Within r²SCAN, zirconium at the Σ5 (210)[001] symmetric tilt grain boundary in fcc rhodium (lowest-energy site, one solute atom per 0.81 nm²) is found to have a shortest Zr-Rh distance from the solute of 2.68 Å, a Bader charge of the Zr solute of 1.77 e and a Voronoi volume of the Zr solute of 16.3 Å³.